Compound, System, Method, Remark, "α_iso (static, electronic) [Å³]"
gaseous AlH(SH), name: hydrido(sulfanyl)aluminium, ωB97M-V without VV10//ωB97X-D3(BJ), not checked against measurements, 9.11
gaseous InMe(OSiH3), name: methyl(siloxo)indium, ωB97M-V without VV10//ωB97X-D3(BJ), not checked against measurements, 13.4
gaseous SiMe3(SMe), name: (methanethiolato)trimethylsilane, ωB97M-V without VV10//ωB97X-D3(BJ), not checked against measurements, 14.7
gaseous ZrOF, name: fluorooxozirconium, ωB97M-V without VV10//ωB97X-D3(BJ), not checked against measurements, 14.0
gaseous AlHF2, name: difluorohydridoaluminium, ωB97M-V without VV10//ωB97X-D3(BJ), not checked against measurements, 3.60
gaseous BI, name: boron monoiodide, ωB97M-V without VV10//ωB97X-D3(BJ), not checked against measurements, 8.13
gaseous SeCl2, name: selenium dichloride, ωB97M-V without VV10//ωB97X-D3(BJ), not checked against measurements, 8.62
gaseous SnMeEt, name: ethyl(methyl)tin, ωB97M-V without VV10//ωB97X-D3(BJ), not checked against measurements, 13.1